According to LDA, GaSc$_3$O$_6$ in R3, #146 (at 20 GPa) has an electron effective mass of 0.96 m_e.